Q: What does r2SCAN give for B2 RhIn?
A: The ε<sub>1</sub> at 633 nm is -0.33 and the absorptive part ε<sub>2</sub> of the complex permittivity for 633 nm light is 17.

Q: What does r2SCAN give for Ag8Sn3 in C2/m?
A: The ε<sub>1</sub> at 633 nm is -16 and the absorptive part ε<sub>2</sub> of the complex permittivity for 633 nm light is 17.

Task: estimate the r2SCAN result for TbAuGe in P6<sub>3</sub>mc.
Answer: ε<sub>1</sub> at 633 nm 20 and absorptive part ε<sub>2</sub> of the complex permittivity for 633 nm light 42

Q: What does r²SCAN+rVV10 give for Sn<sub>4</sub>Se<sub>3</sub>S<sub>2</sub> in C2/m?
A: The ε<sub>1</sub> at 633 nm is 15 and the absorptive part ε<sub>2</sub> of the complex permittivity for 633 nm light is 8.7.